First-principles data

| formula | symmetry | case | experiment | functional | electron effective mass [electron masses] |
|---|---|---|---|---|---|
| 4H-SiC | P63mc | +1.5% biaxial strain in the (0001) plane, other dimensions held | unstrained SiC (4H, P63mc): electron mass 0.36 m_e (300 K) | SCAN | 0.34 |
| MgZn3O4 | I-42m | - | - | DFT-r2SCAN | 0.25 |